r2SCAN+rVV10 gives LaSbO3 (P21/m) an electron band mass of 1.20 m_0.

r²SCAN gives Ag2Zn7Al2 (C2/m) an Ag 4d projected DOS at the Fermi level (states/eV per Ag atom) of 0.050, a Zn 3d projected DOS at the Fermi level (states/eV per Zn atom) of 0.007 and an Al 3p projected DOS at the Fermi level (states/eV per Al atom) of 0.24.

r2SCAN+U predicts that ZnCo(PO4)(OH) (P-1) has an elastic stiffness constant C24 of -4.0 GPa, an elastic stiffness constant C25 of -2.3 GPa, an elastic stiffness constant C26 of 8.8 GPa, an elastic stiffness constant C34 of -13.4 GPa, an elastic stiffness constant C35 of 0.9 GPa and an elastic stiffness constant C36 of 8.7 GPa.

r²SCAN predicts that lammerite (Cu3(AsO4)2) (P21/c) has a total magnetic moment per atom of 0.00 Bohr magnetons per atom.

r²SCAN gives Sc4PdAl3 (P4/mmm) an elastic stiffness constant C11 of 118 GPa, an elastic stiffness constant C12 of 79.2 GPa, an elastic stiffness constant C13 of 76.1 GPa, an elastic stiffness constant C33 of 111 GPa, an elastic stiffness constant C44 of 72.9 GPa and an elastic stiffness constant C66 of 83.4 GPa.

r²SCAN predicts that praseodymium monosilicide (PrSi) (Pnma) has an elastic stiffness constant C11 of 140 GPa, an elastic stiffness constant C12 of 54.2 GPa, an elastic stiffness constant C13 of 48.9 GPa, an elastic stiffness constant C22 of 150 GPa, an elastic stiffness constant C23 of 33.1 GPa and an elastic stiffness constant C33 of 152 GPa.

r²SCAN gives Sc2PtGa (P21/m) a width of the photon-energy range with hyperbolic dispersion of 0.00 eV and a mean interband ε″ (800–2500 nm) of 31.

r²SCAN gives YAgIn3 (I4mm) a Bader partial charge averaged over Y sites of 1.66 e, a Bader partial charge averaged over Ag sites of -0.90 e and a Bader partial charge averaged over In sites of -0.25 e.